[GGA-PBEsol] amorphous SiO2 slab bearing 4.1 OH per square nanometer of surface, band of the antisymmetric Si-O stretch of OH bonded to Si (mixed with the Si-O stretch of O bonded to Hf and Si; 2 modes per cell) at the reacting site before the step O-H* + (O)2Hf(NEtMe)2* → (O)3Hf(NEtMe)* + HNEtMe (earlier: Hf(NEtMe)4 binds at O-H and loses NEtMe as HNEtMe, then the grafted group loses NEtMe as HNEtMe to another O-H), 1.5 nm² surface cell (remark: one small patch, and a learned potential made the glass): ⟨d⟩ of the stretching bonds = 1.615 Å
[rev-vdW-DF2] β-Si3N4(0001) with 6.0 NH2 and 6.0 NH per nm², band of the Si-N stretch of NH2 bonded to Si (mixed with the motion of the slab's own bonds; 6 modes per cell) at the reacting site before the step N-MoF5* + NH3 → N-MoF4(NH2)* + HF (earlier: MoF6 binds at N-H and loses F as HF; one surface proton had also moved), 1.5 nm² cell: ⟨d⟩ of the stretching bonds = 1.726 Å